Calculated properties

Pd12TeSeS2 (Imm2) by SOGGA (remark: doubtful: it includes the strain energy of another functional's geometry) → formation energy from the elements -0.20 eV atom⁻¹
UIrSi3 (I4mm) by MS0 → average DOS within approximately ±0.2 eV of the Fermi level 0.743 states/eV per atom, DOS spin polarization near EF 56.33 %, largest on-site spin moment 2.221 μB
orthorhombic CaYCu₂Ga₄ (Amm2, no. 38), (110) facet, thickness t = 5.3 Å by r²SCAN (remark: doubtful) → average DOS within approximately ±0.2 eV of the Fermi level 0.554 states/eV per atom
cubic CdSe (F4̄3m, no. 216), (110) facet, thickness t = 6.5 Å by r2SCAN+rVV10 → theoretical smallest valence-to-conduction band gap at the same k-point 1.831 eV; vs experiment: bulk CdSe (sphalerite, F-43m): band gap = 1.7 eV (300 K, direct)